Calculated properties

compound & symmetry & system & theory & remark & result \\
\hline
beta-Ga$_{2}$O$_{3}$ & - & potassium replacing gallium (KGa), octahedral Ga site, -2 charge state, free-carrier scattering neglected, defect concentration 1×10²⁰ cm⁻³, directionally averaged & r²SCAN + T-matrix and Boltzmann transport & this method missed its lab check on dopants that give free carriers & LTC at 300 K with the defect modelled solely by its mass difference ΔM 18.4 W/(m·K) \\
Zn in place of one Si atom 0.5 Å below the Si/Ti-terminated C54-TiSi2(131) surface & - & axes a < b < c & rev-vdW-DF2 & this method missed its lab check on pure metals & substitution energy E$_{sub}$ (Zn on the Si site, elemental solid reference states) 0.47 eV; E$_{segr}$ from a like site at 4.6 Å depth to this site (negative if exothermic) -0.60 eV \\
hydroxylated (-111) surface of monoclinic HfO$_{2}$ with 2.3 terminal OH/nm² and 2.3 bridging OH/nm² & - & band of the O-H stretch of OH bonded to Hf (one mode per cell) at the reacting site before the step O-H* + GaEt3 → O-GaEt2* + C2H6, 1.3 nm² surface cell & DFT (PBEsol) & such values missed their lab check in r2SCAN+rVV10 & ω$_{harm}$ 3704 cm⁻¹ \\
amorphous SiO2 with 4.1 OH per nm² & - & band of the symmetric Si-Cl stretch of Cl bonded to Si (the higher in wavenumber of 2 such; one mode per cell) at the reacting site after the step O-H* + Si2Cl6 → O-Si(SiCl3)Cl2* + HCl (SiCl3 = trichlorosilyl), 1.5 nm² cell & rev-vdW-DF2 & such values missed their lab check in r2SCAN+rVV10; one small patch, and a learned potential made the glass; the product may have lower forms; less sure, as it couples to atoms that were held & ω$_{harm}$ 458 cm⁻¹ \\
O vacancy near the interface of orthorhombic HfO$_{2}$(100) on amorphous Al$_{2}$O$_{3}$ & - & within a-Al$_{2}$O$_{3}$, 1.9 Å beyond interface 2, first shell of 3 Al & HSE06 hybrid DFT & one site in one model; not converged with the cell's size; a lower structure may be missing; this method missed its lab check & effective electron correlation energy, U_eff, of the defect in charge state +1 -1.48 eV \\
F at the Σ17(410)[001] STGB in fcc Cu & - & 1 solute atom per 0.79 nm² & DFT (PBEsol) & only its sign in r2SCAN was checked against measurements & Rice-Wang embrittlement energy per solute atom, signed negative for embrittlers and positive for cohesion enhancers, solute at its lowest-energy site on either fracture surface -1.78 eV \\
zinc-blende Si$_{0.5}$Ge$_{0.5}$ & - & boron–phosphorus complex (BGe–PSi), C_3v configuration, 0 charge state, in the ordered alloy & RPBE at r²SCAN's lattice & - & bond length r(P–B) at the defect centre (64-site cell, one-point Brillouin-zone sampling) 2.070 Å \\
the gas-phase ligand exchange InF3 + In(CH3)3 → In(CH3)F2 + In(CH3)2F & - & - & CCSD(T)//ωB97X-D3(BJ) & not checked against measurements & 298 K reaction enthalpy -83.2 kJ/mol \\
amorphous oxide with a metal composition of In:Ga:Zn = 3:1:1 & - & O atom (bonded to 3 In and 1 Zn; 3.36 Å from the defect) at an O vacancy holding one H (charge -1; as H on metal; the missing O was bonded to 2 In and 2 Zn; nearest metals Zn at 1.9 Å, In at 2.2 Å, In at 2.3 Å, Zn at 2.3 Å and Zn at 3.0 Å) & r2SCAN meta-GGA & such values missed their lab check; a learned potential made the glass; it may ionize in a larger cell; metals trap two of the electrons, and in HSE06 such forms are almost never as stable as charge +1 & C_Q (e²qQ/h) of ¹⁷O 2.01 MHz; quadrupolar asymmetry parameter η$_{Q}$ 0.24 \\
gas-phase ligand exchange Ti(N(CH3)2)2Cl2 + Al(CH3)3 → Ti(N(CH3)2)(CH3)Cl2 + Al(N(CH3)2)(CH3)2 & - & - & transition-state theory with Eckart tunneling on PW6B95-D3(BJ)//ωB97X-D3(BJ) & not checked against measurements; overstated, as the saddle lies below the reactants & log₁₀ of the rate coefficient in cm³ molecule⁻¹ s⁻¹ at 100 °C in the high-pressure limit -16.5; log₁₀ of the rate coefficient in cm³ molecule⁻¹ s⁻¹ at 200 °C in the high-pressure limit -16.3; log₁₀ of the rate coefficient in cm³ molecule⁻¹ s⁻¹ at 300 °C in the high-pressure limit -16.2; log₁₀ of the rate coefficient in cm³ molecule⁻¹ s⁻¹ at 400 °C in the high-pressure limit -16.0 \\
H-passivated Ge(100)-(2×1), each dimer atom bonded to one H & - & reaction Ge-H* + GaMe3 → Ge-Me* + GaHMe2 (ligand's swap with surface hydrogen), 1.28 nm² supercell & HSE06-D3(BJ)//r²SCAN+rVV10 & not checked against measurements & activation energy from the adsorbed state 1.21 eV; apparent activation energy (TS relative to the separated reactants) 0.57 eV; backward barrier from the adsorbed products 1.18 eV; overall energy barrier including desorption (largest rise from any state to a later one) 1.21 eV \\
β-Si$_{3}$N$_{4}$ & P6$_{3}$/m & rhodium replacing silicon (RhSi), defect charge +1, conc. 1E20 cm-3, temp. 300 K, relaxation-time approx., w/o free-carrier scattering & HSE06 (partly with r²SCAN force constants) + T-matrix and Boltzmann transport & the same calculation in r2SCAN missed its lab check on dopants that give free carriers; the defect's scattering is probably a little low; may not be converged in the phonon mesh; this method makes the pure crystal's conductivity far too high & 50% accumulation frequency of the lattice thermal conductivity 3.2 THz; cutoff phonon mean free path for 50% accumulation of κ$_{lat}$ 66 nm \\
Al diffusion along the (10-12)[1-210] symmetric tilt grain boundary in hcp Ru & - & - & DFT (PBEsol) & the same calculation in r2SCAN missed its lab check & activation energy Q for diffusion parallel to [1-210], incl. any defect formation 3.78 eV; activation energy Q for diffusion parallel to [10-1-1], incl. any defect formation 4.20 eV \\
CH2CH adsorbed on Ir(100) & - & - & rev-vdW-DF2 & some starts fell apart, so it may be short-lived & net atoms-in-molecules (AIM) charge of the adsorbate -0.30 e; adsorbate-induced work function change, one adsorbate per 1.19 nm² -0.47 eV; highest adsorbate normal-mode frequency (harmonic approximation) 2979 cm⁻¹ \\
NH$_{3}$-promoted aqueous hydrolysis of SiH$_{3}$-H at the Si-H bond & - & 3 additional explicit waters, etchant concentration 1 mol/L, associative mechanism, alternative to the lowest-energy path located & LC-ωPBE-D3(BJ)/SMD//B3LYP-D4 & this method missed its lab check & ΔG‡ at 25 °C (maximum rise in G from the reactants or any prior minimum) 92.0 kJ/mol \\
antipolar orthorhombic (Pbca) HfO$_{2}$ doped with 6.25 cat.% Y, charge-compensated by oxygen vacancies on 1.56% of the O sites & - & in-plane cell vectors of the polar phase's (111) plane scaled by -3% biaxial strain, own orientation of lowest energy, one special quasi-random Hf$_{30}$Y$_{2}$O$_{63}$ cell & r²SCAN+rVV10 & - & effective coordination number of Y 6.8; mean interatomic distance from Y to its bonded neighbors 2.255 Å; effective coordination number of Hf 6.6; mean interatomic distance from Hf to its bonded neighbors 2.106 Å; effective coordination number of O 3.4; mean interatomic distance from O to its bonded neighbors 2.111 Å \\
aqueous cleavage of the Si-O bond of Si(OH)2-O in the ring Si(OH)2O(Si(OH)2O)2 (a cluster model of strained SiO2) by water (helped by H3PO4) & - & 3 added explicit waters, c(etchant) = 1 mol/L, along the associative path & LC-ωPBE-D3(BJ)/SMD//B3LYP-D4 & this method missed its lab check & Gibbs free energy of the reactant complex relative to the separated reactants at 25 °C 4.2 kJ/mol; ΔG of the product complex vs. separated reactants (25 °C) 22.7 kJ/mol \\
alpha-Al$_{2}$O$_{3}$ & - & yttrium–vacancy complex (YAl–VAl), charge 0, spin 1/2, about C1 symmetry, nucleus: Al with 6 O at 1.83 to 1.98 Å, 1.98 Å from the atom with the most spin & PBEsol on HSE06 geometries & a lower, rearranged state exists; the isotropic part lacks core polarization & isotropic hyperfine parameter a for ²⁷Al -12.4 MHz; ²⁷Al anisotropic hyperfine constant b (A∥ = a + 2b) 0.48 MHz \\
C54 TiSi$_{2}$(001)/wurtzite AlN(000-1) (N-terminated) coincidence interface with Al at a substitutional Si site & - & substituting for Si 2.9 Å from the interface plane, 1 solute per 0.79 nm², 4:9 surface-cell match, 0.1° rotation, AlN strained 2.5% and 1.9%, a < b < c setting & r2SCAN meta-GGA & not checked against measurements; an idealized interface, with no sites tried inside the AlN & E$_{seg}$ vs. substitutional solute in bulk TiSi$_{2}$ (E$_{seg}$ < 0: segregation favored) -0.88 eV \\
cubic ordered Ga$_{0.25}$Al$_{0.75}$P & P-43m & arsenic at an interstitial site (As$_{\mathrm{i}}$), chemically ordered alloy & r2SCAN meta-GGA & - & d$_{min}$(As–Ga), q = +1 2.29 Å; d$_{min}$(As–Al), q = -1 2.30 Å \\
an O vacancy near the interface of amorphous Al2O3 on amorphous SiO2 & - & 0.9 Å into the amorphous SiO2 from interface 1, total charge 0, reaction: Si-Si + H2O → Si-OH + H-Si & RPBE & one path at one site in one model; an end point may not be fully relaxed; the path dips below its end; the products have a lower arrangement; not checked against measurements & reaction energy ΔE$_{r}$ (E$_{FS}$ − E$_{IS}$) 1.01 eV \\
F-43m AlAs containing 6.8×10²⁰ cm⁻³ of O_As defects (3.12% of As sites) & - & neutral dopants in a periodic supercell, lattice constants fixed at the undoped r2SCAN values, 3m site symmetry, without SOC & LAK on r²SCAN geometries & not checked against measurements & calculated mean energy of the majority-spin in-gap impurity band above the valence band maximum 1.01 eV; calculated E$_{min}$ − E$_{VBM}$ for the majority-spin impurity band in the gap 0.82 eV; calculated energy above E$_{v}$ of the top of the majority-spin impurity band in the band gap 1.07 eV; occupancy of the majority-spin in-gap impurity band 100 %; fraction of the majority-spin in-gap impurity band localized on O 12 %; contribution of the atoms neighboring O to the majority-spin in-gap impurity band 37 % \\
WC & P-6m2 & WC-type structure, under a constant hydrostatic pressure of 4 GPa, in tension along [2-1-10], other stresses relaxed, stress and strain counted from the hydrostatic state & r2SCAN meta-GGA & - & transverse strain along [0001] at 30% tensile strain -3.3 % \\
amorphous In-Ga-Zn oxide (In:Ga:Zn = 2:1:1) & - & O atom (neighbours Ga at 1.95 Å (which has 5 O), Zn at 2.01 Å (4 O), In at 2.14 Å (6 O), Zn at 2.17 Å (6 O)), defect-free, quenched sample 8, 1 eV broadening, energy scale calibrated to ZnO's measured peak & r²SCAN with half a core hole & such values missed their lab check; a learned potential made the glass & O K-edge XANES onset energy at σ = 0.25 Mb 532.04 eV; intensity-weighted mean energy of the O K-edge absorption (528–548 eV) 538.41 eV; position of the 1st of 3 absorption peaks at the O K edge 535.4 eV; energy of the 2nd of 3 peaks in the O K-edge XANES 538.7 eV; O K-edge absorption peak energy (3rd of 3 peaks) 544.9 eV \\